DFT results

| Crystal | Method | Remark | Thermochemical threshold energy at 0 K [eV] |
|---|---|---|---|
| gas-phase ion-pair formation e⁻ + InH3(OMe2) → InH3⁻ + Me2O⁺ + e⁻ | CCSD(T)//ωB97X-D3(BJ) | not checked against measurements | 9.98 |